{"compound": "potassium sulfhydrate", "space_group": "R3m", "method": "mBEEF", "atomic volume [Å³ per atom]": 24}
{"compound": "SrAg2S2", "space_group": "Fddd", "system": "La substituting for Sr, 1 in 6", "method": "LDA", "remark": "doubtful: it includes the strain energy of another functional's geometry", "ΔE_sub [eV]": 0.1}
{"compound": "ZrSe₂Cl₂", "system": "2D form", "method": "LDA", "ionisation energy [eV]": 6.1}
{"compound": "intermetallic TaNbCrRu", "system": "(110) thin film, thickness of about 11 Å, with substitution of the outermost Cr by Mn", "method": "PBEsol", "remark": "doubtful", "D(E) averaged from about 0.2 eV below to about 0.2 eV above EF [states/eV per atom]": 0.812}
{"compound": "Hf₂N₂Se(010)", "space_group": "Immm", "system": "12.3 Å thick layer", "method": "r²SCAN+D3(BJ)", "remark": "doubtful: it includes the strain energy of another functional's geometry", "surface energy γ [J m-2]": 1.3}
{"compound": "SnSiGe₂", "space_group": "P3m1", "system": "neutral vacancy on the Ge sublattice (next to 3 Ge and 1 Sn), 32 atoms per supercell, pure elements as reference", "method": "r²SCAN+rVV10", "remark": "doubtful: it includes the strain energy of another functional's geometry", "formation energy [eV]": 2.6}
{"compound": "zirconium cobalt nickel antimonide Zr₂CoNiSb₂", "space_group": "I-42d", "system": "(110) surface, 4.3 Å thick layer", "method": "r2SCAN", "work function Φ [eV]": 3.9}
{"compound": "cesium beryllium oxide Cs₂BeO₂", "space_group": "C2/m", "system": "(010) surface, 11.7 Å thick layer", "method": "r2SCAN", "ionisation energy [eV]": 3.0}